Calculated properties

We ran DFT (r2SCAN) on Zr4IrAg [P4/mmm] and found that its volume-normalized absorption cross section of a small nanosphere in water (400–700 nm) is 14 μm²/μm³ and its volume-normalized absorption cross section of a small nanosphere in water (700–1350 nm) is 4.5 μm²/μm³.
When tetragonal YVSi [P4/nmm, #129] is calculated with DFT (r2SCAN), the volume-normalized absorption cross section of a small nanosphere in water (400–700 nm) is 16 μm²/μm³ and the volume-normalized absorption cross section of a small nanosphere in water (700–1350 nm) is 5.1 μm²/μm³.
We ran DFT (r2SCAN) on tetragonal Sr2Pd3Al4Ge [P-4m2, #115] and found that its volume-normalized absorption cross section of a small nanosphere in water (400–700 nm) is 26 μm²/μm³ and its volume-normalized absorption cross section of a small nanosphere in water (700–1350 nm) is 4.5 μm²/μm³.
When orthorhombic BaRhGa3 [Imma, #74] is calculated with DFT (r2SCAN), the volume-normalized absorption cross section of a small nanosphere in water (400–700 nm) is 13 μm²/μm³ and the volume-normalized absorption cross section of a small nanosphere in water (700–1350 nm) is 4.1 μm²/μm³.
When tetragonal Mg4NiCu [P4/mcc, #124] is calculated with DFT (r2SCAN), the volume-normalized absorption cross section of a small nanosphere in water (400–700 nm) is 15 μm²/μm³ and the volume-normalized absorption cross section of a small nanosphere in water (700–1350 nm) is 2.9 μm²/μm³.
We ran DFT (r2SCAN) on monoclinic NbMo5 [C2/m, #12] and found that its volume-normalized absorption cross section of a small nanosphere in water (400–700 nm) is 9.6 μm²/μm³ and its volume-normalized absorption cross section of a small nanosphere in water (700–1350 nm) is 3.9 μm²/μm³.
When rhombohedral KLi2Au2As2 [R-3m, #166] is calculated with DFT (r2SCAN), the volume-normalized absorption cross section of a small nanosphere in water (400–700 nm) is 20 μm²/μm³ and the volume-normalized absorption cross section of a small nanosphere in water (700–1350 nm) is 6.8 μm²/μm³.
We ran DFT (r2SCAN) on Sr3Zn4Si4 [Immm] and found that its volume-normalized absorption cross section of a small nanosphere in water (400–700 nm) is 11 μm²/μm³ and its volume-normalized absorption cross section of a small nanosphere in water (700–1350 nm) is 7.1 μm²/μm³.
We ran r2SCAN+rVV10 on tetragonal EuOBr [P4/nmm, #129] and found that its volume-normalized absorption cross section of a small nanosphere in water (400–700 nm) is 3.3 μm²/μm³ and its volume-normalized absorption cross section of a small nanosphere in water (700–1350 nm) is 3.9 μm²/μm³.
We ran DFT (r2SCAN) on orthorhombic VRh2 [Pnma, #62] and found that its volume-normalized absorption cross section of a small nanosphere in water (400–700 nm) is 6.4 μm²/μm³ and its volume-normalized absorption cross section of a small nanosphere in water (700–1350 nm) is 2.5 μm²/μm³.
We ran DFT (r2SCAN) on tetragonal ZrPt5Si [P4/mmm, #123] and found that its volume-normalized absorption cross section of a small nanosphere in water (400–700 nm) is 7.8 μm²/μm³ and its volume-normalized absorption cross section of a small nanosphere in water (700–1350 nm) is 2.0 μm²/μm³.
When cubic HfTcCoSn [F-43m, #216] is calculated with DFT (r2SCAN), the volume-normalized absorption cross section of a small nanosphere in water (400–700 nm) is 11 μm²/μm³ and the volume-normalized absorption cross section of a small nanosphere in water (700–1350 nm) is 2.7 μm²/μm³.
We ran DFT (r2SCAN) on SrPF [Cmcm] and found that its volume-normalized absorption cross section of a small nanosphere in water (400–700 nm) is 17 μm²/μm³ and its volume-normalized absorption cross section of a small nanosphere in water (700–1350 nm) is 7.3 μm²/μm³.
We ran DFT (r2SCAN) on Ca2Au4Al3Ge [P-4m2] and found that its volume-normalized absorption cross section of a small nanosphere in water (400–700 nm) is 25 μm²/μm³ and its volume-normalized absorption cross section of a small nanosphere in water (700–1350 nm) is 3.7 μm²/μm³.
We ran DFT (r2SCAN) on hexagonal SrCu2Ga [P6_3/mmc, #194] and found that its volume-normalized absorption cross section of a small nanosphere in water (400–700 nm) is 41 μm²/μm³ and its volume-normalized absorption cross section of a small nanosphere in water (700–1350 nm) is 3.8 μm²/μm³.
When hexagonal TaCoAs [P-62m, #189] is calculated with DFT (r2SCAN), the volume-normalized absorption cross section of a small nanosphere in water (400–700 nm) is 12 μm²/μm³ and the volume-normalized absorption cross section of a small nanosphere in water (700–1350 nm) is 4.4 μm²/μm³.